Simulation summary

Q: What does r2SCAN give for the RuTaTi₄ (010) surface (C2/m) (thickness t = 4.5 Å)?
A: The N(E) within ~0.2 eV of E_F is 1.473 states/eV per atom.